First-principles data

Mg7 O8 V1 (space group Fm-3m) by r²SCAN -> site magnetic moment (max.) 2.21 μ_B, saturation magnetization 0.00 T, energy of the lowest non-ferromagnetic order relative to the ferromagnetic state -4 meV per magnetic atom